Computed values

## tungsten triselenide (WSe3) (space group P4/mbm)
PET-OMAD-S (machine-learned potential) results
volume: 35.0 Å³/atom

## Ge2SeS3 (space group Pmc21)
DFT (LDA) results
calculated band gap: 0.00 eV

## C28H10F8Se4 (space group P21/c)
optB88-vdW results
calculated band gap: 1.54 eV

## Co4CP (space group Fddd)
SG4 results
density of states within about 0.4 eV of the Fermi level: 0.869 states/eV per atom

## In4Ir (space group Im-3m)
PET-OMat-S (machine-learned potential) results
longitudinal speed of sound in a polycrystal: 3.488 km/s
transverse speed of sound in a polycrystal: 1.858 km/s
elastic Debye temperature: 211.1 K

## CdSn2Pb2S5 (space group R3m), at the lattice parameters of Pb2Sn2ZnS5
DFT-PBEsol results
density of states within about 0.2 eV of the Fermi level: 0.025 states/eV per atom

## MgMnSi (space group P4/nmm), +2.4% uniaxial strain along [001]
DFT-r2SCAN results
remark: doubtful
orbital moment of the most magnetic element: 0.020 μB
energy relative to the unstrained cell: 4.229 meV/atom
uniaxial stress, positive in tension: 3.461 GPa

## CO2 (space group R-3m)
r2SCAN+rVV10 results
calculated band gap: 7.21 eV

## AlAsS2 (space group P2/c), at 6 GPa
DFT-PBEsol results
density of states within about 0.2 eV of the Fermi level: 0.148 states/eV per atom

## CS14 (space group R-3m), under an applied pressure of 8 GPa
evGW0@r2SCAN results
calculated band gap: 3.41 eV

## hexagonal dilithium peroxide, -4.5% equibiaxial strain in (10-10), other strain components zero
G0W0+BSE results
binding energy of the lowest direct exciton: 2.510 eV
refractive index at 589 nm with excitons: 1.625

## vanadium digermanide (VGe2) (space group P6_222), (0001) biaxial strain, ε = -2%
DFT-PBEsol results
calculated band gap: 0.00 eV

## SiGe7 (space group P-4m2), at 3 GPa
PET-OMat-S (machine-learned potential) results
volume: 22.4 Å³/atom

## B1 neptunium monosulfide, (001) biaxial strain, ε = +0.8%
HSE12s results
remark: doubtful: the cells may be in different spin or electronic states, so their differences needn't come from the stated change
magnetic moment: 2.06 μB/atom

## NbMo (space group C2/m)
DFT-r2SCAN results
density of states within about 0.2 eV of the Fermi level: 0.619 states/eV per atom
shear modulus (Hill average): 78.30 GPa
Young's modulus (Hill average): 210.1 GPa
Poisson's ratio (Hill average): 0.342
longitudinal speed of sound in a polycrystal: 5.889 km/s
transverse speed of sound in a polycrystal: 2.889 km/s

## ScNiGa (space group P-62m), -3% uniaxial strain along [1-100]
DFT-PBEsol results
calculated band gap: 0.00 eV

## elemental sulfur (S) (space group C2/c), under an applied pressure of 8 GPa
HSE06+D3 results
calculated smallest direct gap: 2.894 eV

## Mo2Cr4Ti (space group R-3m)
vdW-DF-C09 results
density of states within about 0.2 eV of the Fermi level: 0.554 states/eV per atom

## HfTi2Se6 (space group C2/m)
DFT-r2SCAN results
formation energy: -1.10 eV/atom

## Co3Ni4Pt (space group P2/m)
EAM (force field) results
lowest optical phonon at the zone centre (negative if imaginary): 104.2 cm⁻¹

## ordered Mg0.25Cd0.25Hg0.5Se (space group P3m1)
r2SCANh results
calculated band gap: 0.60 eV

## YNiO2 (space group P4/mmm), on the lattice of LaNiO2
DFT-HSE06 results
remark: doubtful
elastic constant C44: 2.02 GPa
largest spin moment on one atom: 1.033 μB
Poisson's ratio (Hill average): 0.358

## CdHgZn2Te4 (space group Pm), -1.2% biaxial strain in the (001) plane
DFT-PBEsol results
electron effective mass: 0.05 m_e

## ordered Ga0.8Al0.2P (space group I-4m2), under an applied pressure of 3 GPa
DFT-r2SCAN results
median energy of the optical transitions: 5.086 eV

## Au2Ni5Sb (space group I4/mmm)
DFT-r2SCAN results
density: 12.65 g/cm³
mean distance to the nearest neighbour: 2.567 Å
lattice constant a: 3.921 Å
lattice constant c: 13.82 Å
mean distance from the Au site to its 12 nearest neighbours: 2.715 Å

## ordered Mg0.25Hg0.5Zn0.25Se (space group Ama2)
DFT-PBEsol results
energy relative to the I-42m order: 9.716 meV/atom

## FeRbI3 (space group P6_3/mmc), up-up-down-down magnetic structure
LDA (VWN) results
density of states within about 0.4 eV of the Fermi level: 0.745 states/eV per atom
largest spin moment on one atom: 3.289 μB
energy relative to the parallel start: -5.579 meV per Fe atom

## TiGeO4 (space group I-4)
DFT-HSE06 results
formation energy: -2.48 eV/atom

## ZnMg5 (space group Amm2)
DFT-r2SCAN results
density of states within about 0.2 eV of the Fermi level: 0.307 states/eV per atom

## ordered PbSnSe1.5Te0.5 (space group P4mm)
B1WC results
calculated smallest direct gap: 0.900 eV

## RhLi3H6 (space group C2/m)
DFT-PBEsol results
hole mass (harmonic mean over directions): 0.486 m_e

## AlCd4Hf5 (space group P4/mmm), (001) biaxial strain, ε = +1.5%
DFT-r2SCAN results
lattice constant a: 3.076 Å
lattice constant c: 21.65 Å
density: 11.10 g/cm³
mean distance to the nearest neighbour: 3.032 Å
shortest distance from Al to its first shell of neighbours: 2.928 Å
longest distance from Al to its first shell of neighbours: 3.076 Å